{"formula": "monoclinic Pb₄SnS₄Se", "sg": "Cm", "xc": "HSE03", "computed energy gap [eV]": 0.53}
{"formula": "monoclinic Ni₃Se₄O₁₀Cl₂", "sg": "C2/m", "case": "neutral Ni vacancy defect (Vac_Ni) (site 2 of 2), 38 atoms/cell", "xc": "DFT (r2SCAN)", "remark": "not the ground state", "net μ_spin per cell [Bohr magnetons]": 8, "max. atomic spin moment m_s [Bohr magnetons]": 1.669}
{"formula": "Pt₄Ag intermetallic", "case": "(101)-oriented film, ~10 Å slab cut parallel to {531} of the cubic parent structure, with Ni occupying the outermost Pt sites", "xc": "BEEF-vdW", "work function Φ [eV]": 4.98}
{"formula": "CdHgTe2", "sg": "I-42d", "case": "(110) surface, 9.2 Å film", "xc": "DFT (PBEsol)", "computed direct band gap [eV]": 0.984}
{"formula": "monoclinic Zr₅NbB₃C₂", "sg": "C2/m", "xc": "r2SCAN+SOC", "near-Fermi-level density of states (DOS, window half-width ≈ 0.4 eV) [states/eV per atom]": 0.354}
{"formula": "rhombohedral scandium bismuth telluride Sc₂BiTe", "sg": "R3̄m", "xc": "PET-MAD-S 1.6 (machine-learned potential)", "elastic constant C44 [GPa]": 46.39, "polycrystalline Poisson's ratio ν (Hill average)": 0.265, "longitudinal wave velocity of the polycrystalline aggregate [km/s]": 3.919, "aggregate shear-wave velocity V_S [km/s]": 2.217, "θ_D^el [K]": 246.7}
{"formula": "trigonal Bi₂Sb₄Te₉", "sg": "P3m1", "case": "Sn on the Sb site (Sn_Sb) (site 2 of 4), sublattice concentration 1/12", "xc": "HSE06+D3(BJ)", "computed max. energy gap near E_F [eV]": 0.437, "computed gap between the highest occupied and lowest unoccupied levels [eV]": 0.000}
{"formula": "LaPO4", "sg": "P21/c", "case": "neutral H interstitial, 24-atom cell, from the pure elements", "xc": "MACE-MPA-0+D3(BJ) (machine-learned potential)", "E_f [eV]": 0.90}
{"formula": "monoclinic magnesium manganese chloride Mg₂MnCl₆", "sg": "C2/m", "case": "freestanding sheet, N = 2 layers", "xc": "HISS", "CBM effective mass [m_e]": 1.07}
{"formula": "Hg2ZnSeTe2", "sg": "Cm", "case": "(010) surface, 4.4 Å film", "xc": "HSE03", "computed energy gap [eV]": 2.10}
{"formula": "Fe3Co2Pt", "sg": "P-3m1", "case": "(10-10) surface, 10.5 Å film", "xc": "DFT (PBEsol)", "remark": "doubtful: the result may have an error that comes from the set-up or the analysis", "max. atomic spin moment m_s [Bohr magnetons]": 2.877}
{"formula": "Ba5Se4Te", "sg": "I4/m", "xc": "DFT (PBEsol)", "volume [A^3/atom]": 36.5}
{"formula": "hcp ruthenium metal", "sg": "P6₃/mmc", "case": "substitutional Fe dopant (Fe_Ru), sublattice concentration 1/36", "xc": "hybrid DFT (HSE06)", "substitution energy E_sub [eV]": 0.33}
{"formula": "monoclinic LuH₂O₂Cl", "sg": "P2₁/m", "case": "(010) surface plane, 3.5 Å thick", "xc": "SCAN+rVV10", "computed direct band gap [eV]": 5.237}
{"formula": "Au3In3Sn2", "sg": "Pmm2", "case": "(110) surface, 4.8 Å film", "xc": "hybrid DFT (HSE06)", "near-Fermi-level density of states (DOS, window half-width ≈ 0.2 eV) [states/eV per atom]": 0.379}
{"formula": "cubic ordered Ba₀.₅Sr₀.₅Zr₀.₅Ti₀.₅O₃", "sg": "F4̄3m", "xc": "SevenNet-0+D3(BJ) (machine-learned potential)", "G_VRH [GPa]": 87.82, "isotropic Young's modulus in the Voigt–Reuss–Hill (VRH) scheme [GPa]": 223.7, "highest Gamma-point phonon wavenumber of the calculated cell [cm-1]": 805.9, "polycrystalline Poisson's ratio ν (Hill average)": 0.274, "longitudinal wave velocity of the polycrystalline aggregate [km/s]": 7.082, "aggregate shear-wave velocity V_S [km/s]": 3.952}
{"formula": "orthorhombic Mg₄La₂PtPd intermetallic", "sg": "Amm2", "case": "(010) surface plane, 10.7 Å thick", "xc": "DFT (PBEsol)", "γ_surf [J m-2]": 1.06}
{"formula": "rhombohedral MgAg₃Ga₃ intermetallic", "sg": "R3̄", "case": "neutral Mg vacancy defect (Vac_Mg), 28 atoms/cell", "xc": "DFT (LDA)", "near-Fermi-level density of states (DOS, window half-width ≈ 0.4 eV) [states/eV per atom]": 0.267}
{"formula": "La4SnSbSe2", "sg": "P2/m", "case": "neutral Sn vacancy, 32-atom cell", "xc": "HSEsol", "near-Fermi-level density of states (DOS, window half-width ≈ 0.4 eV) [states/eV per atom]": 0.355}
{"formula": "In4AlP4Sb", "sg": "I-4m2", "case": "(100) surface, 4.2 Å film", "xc": "HSEsol+SOC", "computed energy gap [eV]": 1.53}
{"formula": "WAl5", "sg": "P6322", "case": "Re substituting for Al (site 2 of 3), 2.5% Re", "xc": "DFT (r2SCAN)", "lattice constant a [angstrom]": 4.854, "c lattice constant [angstrom]": 8.870, "⟨d⟩ from the doped site to its 12 NNs [angstrom]": 2.740, "relative change in mean atomic volume [%]": -0.133}
{"formula": "monoclinic Pt₆Ag₅ intermetallic", "sg": "C2/m", "case": "(100) surface plane, 7.4 Å thick", "xc": "vdW-DF-C09", "remark": "doubtful: it includes the strain energy of another functional's geometry", "γ_surf [J m-2]": 2.33}
{"formula": "tetragonal Hf₅Pd₃ intermetallic", "sg": "P4/mmm", "case": "Pt on the Pd site (Pt_Pd) (site 1 of 2), sublattice concentration 1/12", "xc": "HLE17", "near-Fermi-level density of states (DOS, window half-width ≈ 0.4 eV) [states/eV per atom]": 0.861}
{"formula": "monoclinic ordered Ba₀.₅Sr₀.₅PdZn", "sg": "C2/m", "xc": "SOGGA11", "near-Fermi-level density of states (DOS, window half-width ≈ 0.4 eV) [states/eV per atom]": 0.442}